First-principles data

With rev-vdW-DF2, we obtain for Rh(acac)(CO)2 adsorbed on Rh(211) precovered with 11.2 B per nm² (1.78 nm² cell, acac: acetylacetonate) (remark: the surface itself rearranges) a smallest bond length between Rh of the adsorbate and B of the surface of 2.05 Å, a shortest bond between an Rh atom of the adsorbate and an Rh atom of the surface of 2.68 Å, a smallest bond length between C of the adsorbate and Rh of the surface of 1.94 Å, a longest C–C bond in the adsorbed species of 1.50 Å, a Rh–O bond length in the adsorbate of 2.08 Å and a max. C-O bond length (adsorbate) of 1.28 Å.